Computed values

MnRu3Al2 (No. 65) by r2SCAN+SOC => orbital moments (spins along b, Mn) 0.020 μB, orbital moments (spins along a, Mn) 0.023 μB
silver cobalt oxide (No. 194) by GW (G0W0@r2SCAN) => computed band gap 1.7 eV